{"compound": "NbSnS2Se2", "space_group": "P-3m1", "method": "HSE", "remark": "doubtful: it includes the strain energy of another functional's geometry", "heat of formation [eV atom⁻¹]": -0.63}
{"compound": "BaAuGa2Al", "space_group": "I-4m2", "method": "MS2", "remark": "doubtful: it includes the strain energy of another functional's geometry", "heat of formation [eV atom⁻¹]": -0.49}
{"compound": "Ti4AlSiN2", "space_group": "P-6m2", "method": "HSE", "remark": "doubtful: it includes the strain energy of another functional's geometry", "heat of formation [eV atom⁻¹]": -1.28}
{"compound": "Sc4Se3Te3", "space_group": "Cm", "method": "rVV10", "heat of formation [eV atom⁻¹]": -1.39}
{"compound": "InGa2PAs2", "space_group": "I-4m2", "method": "vdW-DF3-opt1", "remark": "doubtful: it includes the strain energy of another functional's geometry", "heat of formation [eV atom⁻¹]": -0.27}
{"compound": "CsRb4I5", "space_group": "Immm", "method": "r2SCAN+D3(BJ)-ATM", "heat of formation [eV atom⁻¹]": -1.92}
{"compound": "In3Zn2Sn", "space_group": "P4/mmm", "method": "r²SCAN", "heat of formation [eV atom⁻¹]": 0.14}
{"compound": "Hf3TiCN3", "space_group": "P4mm", "method": "GGA-PBEsol", "heat of formation [eV atom⁻¹]": -1.67}
{"compound": "MnGaSi", "space_group": "I4/mmm", "method": "GGA-PBEsol", "heat of formation [eV atom⁻¹]": -0.32}
{"compound": "La2Ti2GeO9", "space_group": "C2/m", "method": "GGA-PBEsol", "heat of formation [eV atom⁻¹]": -3.05}
{"compound": "CsAlSi", "space_group": "P-6m2", "method": "optB88-vdW", "heat of formation [eV atom⁻¹]": -0.20}
{"compound": "Ca2Cu3", "space_group": "P-3m1", "method": "DFT-LDA", "remark": "doubtful: it includes the strain energy of another functional's geometry", "heat of formation [eV atom⁻¹]": -0.06}
{"compound": "Ca2Cu3Sn", "space_group": "R-3m", "method": "optB88-vdW", "remark": "doubtful: it includes the strain energy of another functional's geometry", "heat of formation [eV atom⁻¹]": -0.28}
{"compound": "GaAlBN3", "space_group": "Imm2", "method": "GGA-PBEsol", "heat of formation [eV atom⁻¹]": -0.84}
{"compound": "Ca2La4Sn2AsN", "space_group": "I4/mmm", "method": "WC", "heat of formation [eV atom⁻¹]": -0.94}
{"compound": "Hf2TiNi", "space_group": "P4mm", "method": "HSE", "remark": "doubtful: it includes the strain energy of another functional's geometry", "heat of formation [eV atom⁻¹]": -0.10}
{"compound": "HfZr3Pd2", "space_group": "P4mm", "method": "r²SCAN", "heat of formation [eV atom⁻¹]": -0.51}
{"compound": "YTi2TaO8", "space_group": "I-4m2", "method": "GAM", "remark": "doubtful: it includes the strain energy of another functional's geometry", "heat of formation [eV atom⁻¹]": -2.58}
{"compound": "SrMgIn2", "space_group": "Fm-3m", "method": "DFT-LDA", "heat of formation [eV atom⁻¹]": -0.36}
{"compound": "CsBrF", "space_group": "I4/mmm", "method": "DFT-LDA", "heat of formation [eV atom⁻¹]": -2.10}
{"compound": "Au2GeSb", "space_group": "R-3m", "method": "PET-OMAD-S (machine-learned potential)", "remark": "doubtful: it relaxed to a cell whose proportions differ from the given one's by over 8%", "heat of formation [eV atom⁻¹]": 0.03}
{"compound": "Y3CuGa2Al3", "space_group": "P-62m", "method": "SCAN", "heat of formation [eV atom⁻¹]": -0.69}
{"compound": "TaMo3Au2", "space_group": "Amm2", "method": "DFT-LDA", "remark": "doubtful: it includes the strain energy of another functional's geometry", "heat of formation [eV atom⁻¹]": 0.08}
{"compound": "LiCu3TiTe4", "space_group": "P-43m", "method": "GGA-PBEsol", "heat of formation [eV atom⁻¹]": -0.42}
{"compound": "SmAs2O4Br", "space_group": "P4/mmm", "method": "GGA-PBEsol", "heat of formation [eV atom⁻¹]": -1.66}
{"compound": "MgGdPtGe2", "space_group": "I-4m2", "method": "HSE", "heat of formation [eV atom⁻¹]": -0.85}
{"compound": "YAgSe2", "space_group": "P-421m", "method": "SCAN+rVV10", "heat of formation [eV atom⁻¹]": -1.40}
{"compound": "Mn3HgS2Se2", "space_group": "R3m", "method": "r²SCAN", "remark": "not the ground state", "heat of formation [eV atom⁻¹]": -0.77}
{"compound": "C15b MgSnCu4", "method": "DFT-LDA", "heat of formation [eV atom⁻¹]": -0.15}
{"compound": "Mg3ZnSi2S8", "space_group": "R-3m", "method": "PET-OMat-S (machine-learned potential)", "heat of formation [eV atom⁻¹]": -0.87}
{"compound": "LuZr3N4", "space_group": "Pm-3m", "method": "OFR2", "heat of formation [eV atom⁻¹]": -2.01}
{"compound": "Rb2MnPbS4", "space_group": "I-42m", "method": "HSE", "remark": "not the ground state", "heat of formation [eV atom⁻¹]": -0.88}